Simulation summary

crystal & case & method & remark & result \\
\hline
polar orthorhombic (Pca21) ZrO$_2$ with Sc on 6.25% of the cation sites and Nb on 6.25% of the cation sites & 0 GPa, one Zr$_{28}$Sc$_2$Nb$_2$O$_{64}$ quasirandom supercell, spatially uniform +P to −P switching, cross-plane oxygen motion through Pbcm & r2SCAN+rVV10 & this method missed its lab check; real films switch at far lower fields & intrinsic coercive field from the path's steepest slope (forward) 13.5 MV/cm; intrinsic coercive field from the path's steepest slope (backward) 13.4 MV/cm \\
reaction Al(CH3CH(CH2)CH3)3* → Al(CH3CH(CH2)CH3)2* + CH3CH(CH2)CH3* on Al/Ni-terminated NiAl(110) precovered with 1.8 (Cp) per nm² & supercell area of 1.64 nm² & harmonic transition-state theory on rev-vdW-DF2 & this method missed its lab check on clean surfaces' barriers; an adsorbed state may be short-lived; the saddle has no imaginary mode on a rigid slab; getting through the layer probably has a higher barrier; may be too fast, as any rise to the separated fragments isn't counted & log10 of the forward rate constant in s⁻¹ (200 °C) 8.0; log10 of the forward rate constant in s⁻¹ (300 °C) 8.6; log10 of the forward rate constant in s⁻¹ (400 °C) 8.9 \\
freestanding HfO$_2$ membrane with (011) faces and 3 cation layers, derived from the centrosymmetric Pbcn polymorph & indexed with a = 4.9 Å, b = 5.7 Å, c = 5.2 Å, no adsorbates & r2SCAN on r2SCAN+rVV10 geometries & not checked against measurements; the film left that phase as it relaxed, and what it became depends on the search & excess energy per surface area (mean of both faces, relative to the crystal) 1.614 J/m²; energy relative to the bulk monoclinic (P21/c) phase 1363.5 meV per cation; magnitude of the difference between its faces' vacuum levels 0.00 eV \\
Hf$_{0.5}$Zr$_{0.5}$O$_2$:Fe (Pca2₁, 18.8% cation-site substitution, 4.69% of O sites vacant for charge balance) & fully relaxed, single Hf$_{13}$Zr$_{13}$Fe$_6$O$_{61}$ SQS & DFT-r2SCAN & not checked against measurements & lattice constant a 5.222 Å; lattice constant b 5.025 Å; lattice constant c 5.060 Å \\
third intermediate in the aqueous cleavage of the Si-Si bond of Si(SiH3)F2-SiH3 (a cluster model of silicon) by water (helped by ethylenediamine) & 3 further explicit waters, etchant at 1 mol/L, associative path; at this point: with the bond broken and a new group on the center & ωB97M-V/SMD//B3LYP-D4 & - & intrinsic atomic orbital charge on the central Si 1.60 e; intrinsic atomic orbital charge on the leaving Si -0.32 e; Si-O Wiberg bond order (new bond) 0.99 \\
interstitial H near the SiO$_2$/Si$_{0.75}$Ge$_{0.25}$(001) interface, with the Si$_{0.75}$Ge$_{0.25}$ strained to Si & 5.6 Å into the amorphous SiO2 from interface 1, bonded to 1 O at charge +1, bonded to 1 Si at charge -1, Fermi level at the VBM of Si0.75Ge0.25, against H2 molecules & DFT-HSE06 & one site in one model; its depth differs with its charge; not checked against measurements & formation energy (charge -1) 2.53 eV \\
amorphous gallium-zinc oxide (5:1 Ga:Zn) & O atom (bonded to 3 Ga; 2.89 Å from the defect) at an O vacancy holding one H (charge +1; as H on metal; the missing O was bonded to 2 Ga and 1 Zn; nearest metals Ga at 1.9 Å, Ga at 2.0 Å, Ga at 3.2 Å, Ga at 3.3 Å and Zn at 3.5 Å) & DFT-r2SCAN & not checked against measurements; a learned potential made the glass; without the cell's charged background, about 0.2 eV higher per unit of positive charge; with the core hole its sign may differ & initial-state O 1s binding-energy shift (relative to its element's mean in the defect-free film) 0.72 eV; initial-state O 1s binding-energy shift (relative to the same atom without the defect) 0.25 eV \\
gas-phase ion-pair formation e⁻ + HfCpMe2 → HfMe2⁺ + Cp⁻ + e⁻ & - & ωB97M-V//ωB97X-D3(BJ) & not checked against measurements & thermochemical threshold energy at 0 K 9.09 eV \\
2×1-reconstructed Si(001), otherwise H-terminated & reaction SiHCl3(g) → SiHCl2* + Cl* (dissociative adsorption) at neighbouring atoms of two dimers in one row (bare Si and bare Si), 2.36 nm² supercell & transition-state theory on rev-vdW-DF2//r2SCAN+rVV10 & r2SCAN+rVV10 missed its lab check on barriers & log10 of the rate of crossing the barrier in s⁻¹ (from the gas at 1 Torr, per free site, 400 °C) 2.8; log10 of the rate of crossing the barrier in s⁻¹ (from the gas at 1 Torr, per free site, 600 °C) 2.6; log10 of the rate of crossing the barrier in s⁻¹ (from the gas at 1 Torr, per free site, 800 °C) 2.5; log10 of the rate of crossing the barrier in s⁻¹ (from the gas at 1 Torr, per free site, 1000 °C) 2.4; log10 of the rate constant of crossing the barrier in s⁻¹ (from the adsorbed state, 400 °C) 11.0; log10 of the rate constant of crossing the barrier in s⁻¹ (from the adsorbed state, 600 °C) 11.3 \\
LuOF⁻(g) → LuF(g) + O⁻(g) & - & ωB97M-V//ωB97X-D3(BJ) & not checked against measurements & dissociation energy at 0 K 4.96 eV \\
α-cristobalite SiO2(101) with 4.9 single silanols per nm² & band of the C-C stretch of CH bonded to two C and Ru (mixed with the bend of CH bonded to two C and Ru; the lower in wavenumber of 2 such; 2 modes per cell) at the reacting site after the step O-H* + Ru(EtCp)(dmpd) → O-Ru(EtCp)* + Hdmpd (dmpd = 2,4-dimethylpentadienyl), 1.6 nm² cell & r2SCAN+rVV10 & such values missed their lab check in r2SCAN+rVV10; the product may have lower forms & harmonic wavenumber (intensity-weighted mean) 1386 cm-1 \\
bare Mo(110) & reaction MoCl5 → MoCl4* + Cl* at a full inhibitor layer of trimethoxy(phenyl)silane (bound by SiPh(OMe)3 → SiC9H13O3* + ½ H2; 1.3 per nm²), less one molecule per cell,, 1.54 nm² cell & optB88-vdW//r2SCAN+rVV10 & not checked against measurements; other bonds change too & reaction energy (from the separated reactants to the adsorbed products) -8.32 eV \\
the gas-phase reaction AlH2Cl → AlCl + H2 & - & rev-vdW-DF2//PBE0-D3(BJ) & the same calculation in ωB97M-V missed its lab check on main-group barriers & activation enthalpy at 298 K (one step) 283.4 kJ/mol \\
second intermediate in the aqueous cleavage of the Si-H bond of Si(NH2)3-H (a cluster model of hydrogen-rich nitride or polysilazane) by OH⁻ & 3 further explicit waters, etchant at 1 mol/L, associative path; at this point: with the bond broken and a new group on the center & B3LYP-D4/C-PCM & - & Si-H distance (bond to the leaving group) 3.439 Å; Si-O distance (new bond) 1.635 Å; angle between the new bond and the bond to the leaving group 38 degrees \\
RhH(CO)$_3$ + HCl → RhH$_2$Cl(CO)$_3$ (gas phase, oxidative addition) & - & ωB97M-V//ωB97X-D3(BJ) & this method missed its lab check on transition metals' reaction enthalpies & reaction enthalpy at 298 K -36.7 kJ/mol; Gibbs energy of reaction at 100 °C and 1 bar 18.1 kJ/mol; Gibbs energy of reaction at 200 °C and 1 bar 33.3 kJ/mol; Gibbs energy of reaction at 300 °C and 1 bar 48.5 kJ/mol; Gibbs energy of reaction at 400 °C and 1 bar 63.8 kJ/mol \\
gaseous SnMe3Cl⁺ & doublet, cation of: chlorotrimethyltin & ωB97X-D3(BJ) & - & largest C-Sn-Cl angle 112 degrees \\
short-circuited metal-insulator-metal stack (metal: Cr(110), insulator: wurtzite GaN(0001)) & 8 cation planes thick, bcc Cr strained to fit the film, single domain & HSE06 band edges on the r2SCAN+rVV10 line-up & this method missed its lab check; an interface reacted; sensitive to spin; carriers spilled into the film in r2SCAN+rVV10, so barriers and fields reflect a pinned band edge, not the interface; in GaN, electron barriers came out too high and hole barriers too low & electron barrier (interface that the polarization points away from) 0.28 eV; electron barrier (interface that the polarization points toward) 1.81 eV; hole barrier (interface that the polarization points away from) 2.95 eV; hole barrier (interface that the polarization points toward) 1.42 eV \\
aqueous conversion of [Ta(C3H6NO3)(OH)4] (octahedral, singlet, ligand bound by 1 alcohol O and 1 carboxyl O, protonated at amine N) to [Ta(C3H5NO3)(OH)3(H2O)] (pentagonal bipyramidal, singlet, ligand bound by 1 alcohol O, 1 amine N and 1 carboxyl O) & balanced by liquid water; ligand, in any protonation state: L-serinate & PBE0-D3(BJ)/SMD//B3LYP-D4 with no outer waters & not checked against measurements & standard Gibbs energy change at 25 °C 16.9 kJ/mol \\
threefold-coordinated N with a dangling bond (bonded to three Ga) near Si$_3$N$_4$/Al$_{0.25}$Ga$_{0.75}$N interfaces on polar Al$_{0.25}$Ga$_{0.75}$N faces & 0.9 Å into the Al0.25Ga0.75N from interface 2, the N face, (000-1), of Al0.25Ga0.75N against Si3N4, total charge 0, reaction: N• + H2 → N-H + H & HISS & one path at one site in one model; the released atom ends up bonded, not free; the start is hardly a minimum; not checked against measurements & energy of the initial state relative to the neutral dangling bond alone and H2 in the gas 0.74 eV \\
CH$_2$CHCCH/MoSi$_2$(10$\bar{1}$1) (hexagonal phase, Si termination) & - & rev-vdW-DF2 & - & zero-point energy change on adsorption 0.09 eV; net Bader charge on the adsorbate -2.67 e; work function change on adsorption (one adsorbate per 1.07 nm²) -0.63 eV; highest harmonic wavenumber of the adsorbate 3018 cm-1 \\
TaNBr$_4$ adsorbed on the N termination of epsilon-TaN(10$\bar{1}$1) & - & RPBE//rev-vdW-DF2 & the same calculation in rev-vdW-DF2 missed its lab check; some starts fell apart, so it may be short-lived & formation energy (against Ta(s), HBr(g), NH3(g) and H2(g)) -6.64 eV \\
gaseous Fe(PF3)2 & name: bis(trifluorophosphine)iron & binary-encounter-Bethe (BEB) theory on Hartree-Fock orbitals with an ωB97M-V threshold & not checked against measurements; Hartree-Fock's electronic state may differ from DFT's & total electron-impact ionization cross section at 50 eV 10.8 Å²; total electron-impact ionization cross section at 70 eV 12.6 Å²; total electron-impact ionization cross section at 100 eV 13.4 Å²; total electron-impact ionization cross section at 200 eV 12.2 Å²; total electron-impact ionization cross section at 500 eV 8.14 Å²; total electron-impact ionization cross section at 1000 eV 5.21 Å² \\
gaseous FeH2(CO) & name: carbonyldihydridoiron & r2SCAN-D4//ωB97X-D3(BJ) & not checked against measurements; a ground state's spin is unsure & vertical ionization energy 8.87 eV; adiabatic ionization energy (the cation is rearranged) 6.55 eV; adiabatic electron affinity 2.11 eV \\
CH$_4$ adsorbed on Si-terminated IrSi(011) (axes b < a < c) & - & detailed balance with unit sticking on optB88-vdW//rev-vdW-DF2 & the same calculation in rev-vdW-DF2 missed its lab check on binding energies & log10 of the desorption rate constant in s⁻¹ (200 °C) 10.8; log10 of the desorption rate constant in s⁻¹ (300 °C) 11.0; log10 of the desorption rate constant in s⁻¹ (400 °C) 11.1 \\